Calculated properties

Q: What does HSEsol give for NaLuSeS (P2/m)?
A: The theoretical band gap is 2.84 eV.

Task: estimate the vdW-DF-cx result for a 2D sheet of WTe$_{2}$ (P-6m2) (1-layer-thick film).
Answer: VBM depth below vacuum 4.74 eV

Q: What does PBEsol give for the (100) ordered Sn$_{0.2}$Ge$_{0.8}$ surface (I4$_{1}$/a) (9.2 Å film with H-terminated surfaces)?
A: The electron affinity (EA) is 3.40 eV.

Task: estimate the optB88-vdW result for $\mathrm{Bi_{Te}}$ in AuTeH (P-1) (1 of 12 replaced).
Answer: density of states within about 0.4 eV of the Fermi energy 0.122 states/eV per atom

Task: estimate the r2SCAN result for a neutral Zr-on-Te antisite (site 2 of 2) in Zr2Te (C2/m) (36-atom cell).
Answer: density of states within about 0.4 eV of the Fermi energy 0.817 states/eV per atom

Q: What does HSE06 give for $\mathrm{Sn_{Al}}$ (site 4 of 5) in Ca$_{2}$AgAl$_{7}$ (C222) (1 of 21 replaced)?
A: The ΔE$_{sub}$ is 0.13 eV.

Q: What does HSE06 give for Y$_{8}$As$_{3}$Te$_{4}$S (R-3m)?
A: The ΔH$_{f}$ is -1.79 eV atom⁻¹.

Q: What does PBEsol give for $\mathrm{Fe_{Co}}$ in Mg$_{2}$CoH$_{5}$ (P4/nmm) (1 of 8 replaced) (remark: doubtful: the moment doesn't fit the electron count, so bands are partly filled on this k-mesh)?
A: The net spin magnetisation per cell is 0.574 μ_B and the largest local spin magnetic moment μ$_{spin}$ is 0.199 μ_B.